Computed values

## Cd4HgZnSe6 in P3m1
DFT (PBEsol) results
remark: doubtful: the gap is so narrow that the bands may be inverted
orientationally averaged effective hole mass (harmonic average): 0.111 m₀

## trigonal ordered Mg$_{0.5}$Cd$_{0.5}$S$_{0.875}$Se$_{0.125}$ in P3m1, #156, with the lattice vectors of Mg$_{4}$Zn$_{4}$S$_{7}$Se
TASK results
orientationally averaged effective hole mass (harmonic average): 0.691 m₀